Simulation summary

TlHg2SbTe4 (space group P-3m1) by r2SCAN+rVV10 => incompressibility 38 GPa
TiVS₂ (space group P-6m2) by r2SCAN => incompressibility 106 GPa
Ni₃Si₃Se₂S (space group Pmn2₁) by PBE => incompressibility 116 GPa
Zr₄CSb₂ (space group I4/mmm) by r2SCAN => incompressibility 113 GPa
SnCl₂F₂ (space group I4/mmm) by r2SCAN+rVV10 => incompressibility 27 GPa
α-CsCl (space group Pm-3m) by r2SCAN+rVV10 => incompressibility 21 GPa; vs lab value: bulk modulus = 18.2 GPa (isothermal, zero pressure)
C15 HoIr₂ by PBE => incompressibility 202 GPa
FeAsP (space group Pmn2₁) by r2SCAN => incompressibility 167 GPa
Cs₂Zn(SeO₃)₂ (space group R-3m) by r2SCAN+rVV10 => incompressibility 54 GPa
ErB₂C₂ (space group P4/mbm) by PBE => incompressibility 183 GPa
LaNi₂Zn (space group R-3m) by PBE => incompressibility 97 GPa
NbReO₆ (space group P-1) by r2SCAN+rVV10 => incompressibility 72 GPa
TlBi2CuTe4 (space group Cmc21) by r2SCAN+rVV10 => incompressibility 31 GPa
Zr₂Re₃Ru (space group P6₃/mmc) by PBE => incompressibility 242 GPa
VCr₃ (space group Fm-3m) by r2SCAN => incompressibility 115 GPa
WRu₈Pt (space group Amm2) by r2SCAN => incompressibility 333 GPa